Within DFT (LDA), Ti4Ru5Sn(101) surface in P4/mmm, no. 123 (9.0 Å slab) is found to have a mean density of states in a window of roughly ±0.2 eV centred on E_F of 0.511 states/eV per atom.
Within PET-OMat-S (machine-learned potential), Sc substituting for Zr in ZrPtGa in P-62c (1 in 12) is found to have a substitution energy E_sub of -0.26 eV.
Br substituting for At in Fr2LiYAt6 in I4/mmm (1 in 18) was studied in CAM-B3LYP, where its calculated largest spacing between adjacent energy levels near the Fermi level equals 6.020 eV and its calculated occupied-unoccupied gap equals 6.020 eV.
Mg2NiGa8 in Cmmm, no. 65 was studied in DFT-r2SCAN, where its mean density of states in a window of roughly ±0.4 eV centred on E_F equals 0.335 states/eV per atom.
MnCo5Ga6(001) surface in Immm, no. 71 (18.0 Å slab) was studied in r²SCAN+rVV10, where its mean density of states in a window of roughly ±0.2 eV centred on E_F equals 0.399 states/eV per atom, its spin polarization near the Fermi level equals 3.07 % and its largest on-site spin moment equals 3.512 μ_B.
Within optPBE-vdW, the Br_O defect (site 2 of 4) in mcbirneyite (copper(II) orthovanadate) (1 out of 16) (remark: doubtful: the moment doesn't fit the electron count, so bands are partly filled on this k-mesh) is found to have a total spin moment per cell of 1.485 μ_B and a largest on-site spin moment of 0.512 μ_B.
LaYNi4Sn2(11-20) surface in P-6m2, no. 187 (4.3 Å slab) was studied in DFT-PBEsol, where its mean density of states in a window of roughly ±0.2 eV centred on E_F equals 0.700 states/eV per atom.
Within DFT-PBEsol, ScPt3Al2(10-10) surface in P63/mmc, no. 194 (7.4 Å slab) is found to have a γ_surf of 2.09 J m⁻².
Within MACE-MPA-0 (machine-learned potential), the Co_Ta defect in tantalum tetratelluride in Cccm, no. 66 (1 out of 8) (remark: doubtful) is found to have a substitution energy E_sub of 2.43 eV.
Within DFT-PBEsol, the K_i (q = 0) defect in K2MnSe2 in Ibam, no. 72 (30-atom supercell) (remark: not the ground state) is found to have a maximum host-atom displacement of 0.539 angstrom.
Within DFT-HSE06, the (10-11) surface of Ba2SeH2 in P-3m1 (6.9 Å film) is found to have a calculated band-gap energy of 2.84 eV.
Hg2SSe in I-42d, no. 122 was studied in PBEsol+D3(BJ) (remark: doubtful: it includes the strain energy of another functional's geometry), where its formation energy from the elements equals -0.16 eV per atom.
The C_B defect in Pt3B2 in R-3c, no. 167 (1 out of 16) was studied in DFT-r2SCAN, where its substitution energy E_sub equals 3.09 eV.
The Si_As defect (next to 1 Al and 3 Ga) in Ga3AlN2As2 in P3m1, no. 156 (1 out of 8) was studied in DFT-PBEsol, where its mean density of states in a window of roughly ±0.4 eV centred on E_F equals 0.154 states/eV per atom.
The W_Nb defect (8-fold site) in sodium triniobate in Ibam, no. 72 (1 out of 6) was studied in DD-PBE0, where its calculated largest spacing between adjacent energy levels near the Fermi level equals 2.607 eV, its calculated occupied-unoccupied gap equals 1.284 eV, its total spin moment per cell equals 1 μ_B and its largest on-site spin moment equals 0.515 μ_B.
Within DFT-PBEsol, TbAgTe2(100) surface in P-421m, no. 113 (13.9 Å slab) (remark: not the ground state) is found to have a largest on-site spin moment of 5.816 μ_B.